Calculated properties

HISS predicts that a Si dangling bond with C, C, N back bonds plus an extra F, near the interface of nitrided SiO2 and 4H-SiC(11-20) (0.7 Å on the 4H-SiC side of interface 1) (remark: one site in one model; shallow levels aren't counted; a lower structure may be missing) has a lowest-energy charge state throughout the 4H-SiC gap of 0.00 e.